First-principles data

With HSE06 on r2SCAN geometries, we obtain for the recoil ejection of Br from the surface of aminated monoclinic HfO2(001), with 3.8 bridging NH2 and 3.8 bridging OH per nm², then modified (NH2 replaced by Br: 0.9 per nm²) (kick along the outward normal to the Br atom, which has 1 Br-Hf bond to the surface and lies 0.19 Å below the highest atom, 1.06 nm² cell at 0 K) (remark: not checked against measurements) an E<sub>removal</sub> (neutral Br to infinite separation, unrelaxed) of 4.90 eV.
With RPBE on r2SCAN geometries, we obtain for the recoil ejection of H from the surface of (110)-oriented molybdenum with 10.7 × 10¹⁴ hydrogen atoms/cm² added to its bare surface (momentum imparted along the outward normal to the topmost atom, H, held to the surface by 3 H-Mo bonds, 0.84 nm² surface cell at 0 K) (remark: the same calculation in r2SCAN missed its lab check on differences between elements' cohesive energies) an E<sub>removal</sub> (neutral H to infinite separation, unrelaxed) of 2.91 eV.
With RPBE on r2SCAN geometries, we obtain for the recoil ejection of H from the surface of Si(110) with one H on every top Si atom and 3.2 per nm² of further H added (T = 0 K, cell area A = 1.25 nm², outward recoil ⊥ surface, outermost H bound to 1 surface Si) (remark: the same calculation in r2SCAN missed its lab check on differences between elements' cohesive energies) an E<sub>removal</sub> (neutral H to infinite separation, unrelaxed) of 3.69 eV.